{"compound": "tetragonal Zr5Si3", "space_group": "I4/mcm", "method": "r²SCAN", "position of the reflectivity dip [nm]": 570, "reflectance at the local minimum of the reflection spectrum [%]": 43}